## aqueous reaction HOOCCOOH + Ga(OH)2(OGa(OH)2(H2O))(H2O) → Ga(OH)2(OC(O)(C(O)(OH)))(H2O) + Ga(OH)3(H2O), 1 M undissociated species in pure water, implicit solvent only
PBE0-D3(BJ)/SMD//B3LYP-D4 results
remark: checked against only a few measurements
Δ$_r$G(25 °C): 15.8 kJ/mol

## [BF(OH)$_3$]⁻ + HF → [BF$_2$(OH)$_2$]⁻ + H$_2$O (in water), 1 M undissociated species in pure water, implicit solvent only
ωB97M-V/C-PCM//B3LYP-D4 results
remark: ωB97M-V favors borates' fluorination far too much, to judge by measurements
Δ$_r$G(25 °C): -57.0 kJ/mol

## the aqueous reaction H2O2 + Si(GeH3)2(SiH3)(SiH2OH) → H2O + Si(GeH3)2(SiH3)(OSiH2OH), undissociated molecules at 1 mol/L in pure water, no explicit solvent
ωB97M-V/SMD//B3LYP-D4 results
remark: checked against only a few measurements
Δ$_r$G(25 °C): -501.8 kJ/mol
ΔE$_{rxn}$ (electronic): -517.9 kJ/mol

## aqueous reaction H3PO4 + H4O6Si2 (SMILES O[Si]1(O)O[Si](O)(O)O1) → Si(OH)2(OSi(OH)3)(OP(O)(OH)2), 1 M undissociated species in pure water, implicit solvent only
LC-ωPBE-D3(BJ)/SMD//B3LYP-D4 results
remark: checked against only a few measurements
Δ$_r$G(25 °C): -82.9 kJ/mol

## aqueous reaction Si(NH2)3(N(SiH3)2) + H2SO4 → Si(NH2)3(OS(O)2(OH)) + SiH3(NHSiH3), 1 M undissociated species in pure water, implicit solvent only
ωB97M-V/SMD//B3LYP-D4 results
remark: checked against only a few measurements
Δ$_r$G(25 °C): -118.1 kJ/mol
ΔE$_{rxn}$ (electronic): -116.0 kJ/mol

## the aqueous reaction CH3C(O)OOH + Si(GeH3)(SiH3)2(SiH2OH) → CH3COOH + Si(GeH3)(SiH3)2(OSiH2OH), undissociated molecules at 1 mol/L in pure water, no explicit solvent
r²SCAN-D4/SMD//B3LYP-D4 results
remark: checked against only a few measurements
Δ$_r$G(25 °C): -480.0 kJ/mol

## transformation of HCl plus GaCl$_2$(NH$_2$)(H$_2$O) into NH$_3$ plus GaCl$_3$(H$_2$O) under aqueous conditions, 1 M undissociated species in pure water, implicit solvent only
ωB97M-V/C-PCM//B3LYP-D4 results
remark: checked against only a few measurements
Δ$_r$G(25 °C): -2.3 kJ/mol

## transformation of HF plus SiHF(GeH$_3$)$_2$ into SiHF$_2$(GeH$_3$) plus GeH$_4$ under aqueous conditions, 1 M undissociated species in pure water, implicit solvent only
ωB97M-V/C-PCM//B3LYP-D4 results
remark: checked against only a few measurements
Δ$_r$G(25 °C): -125.7 kJ/mol

## reaction between H$_2$O and W(O)$_2$(OH)(OW(O)$_2$(OH)) in water yielding two equivalents of W(O)$_2$(OH)$_2$, 1 M undissociated species in pure water, implicit solvent only
ωB97M-V/SMD//B3LYP-D4 results
remark: checked against only a few measurements
Δ$_r$G(25 °C): 1.2 kJ/mol
ΔE$_{rxn}$ (electronic): 19.2 kJ/mol

## process HF + Si(OH)$_3$(OSi(OH)$_3$) → SiF(OH)$_3$ + Si(OH)$_4$ in the aqueous phase, 1 M undissociated species in pure water, implicit solvent only
ωB97M-V/C-PCM//B3LYP-D4 results
remark: checked against only a few measurements
Δ$_r$G(25 °C): -30.8 kJ/mol

## transformation of HCl plus Ge(OH)$_2$(OGeH$_3$)$_2$ into GeH$_3$(OH) plus GeCl(OH)$_2$(OGeH$_3$) under aqueous conditions, 1 M undissociated species in pure water, implicit solvent only
ωB97M-V/SMD//B3LYP-D4 results
remark: checked against only a few measurements
Δ$_r$G(25 °C): -30.6 kJ/mol
ΔE$_{rxn}$ (electronic): -28.1 kJ/mol

## aqueous process yielding SiF$_3$(OP(O)(OH)$_2$) + Si(OH)$_4$ from H$_3$PO$_4$ + Si(OH)$_3$(OSiF$_3$), 1 M undissociated species in pure water, implicit solvent only
r²SCAN-D4/SMD//B3LYP-D4 results
remark: checked against only a few measurements
Δ$_r$G(25 °C): 23.9 kJ/mol